Computed values

Compound & Symmetry & Functional & Remark & Formation energy per atom [eV atom⁻¹] \\
\hline
ordered Ge$_{0.5}$Si$_{0.5}$O$_{2}$ & Cmmm & SevenNet-0 (machine-learned potential) & - & -2.1 \\
GeBi$_{3}$SbTe$_{7}$ & P3m1 & BLYP & doubtful: it includes the strain energy of another functional's geometry & -0.1 \\
Zn$_{2}$MgS$_{2}$Se & P3m1 & revPBE & - & -0.9 \\
ZnHgSTe & R3m & PET-OMat-S (machine-learned potential) & - & -0.3 \\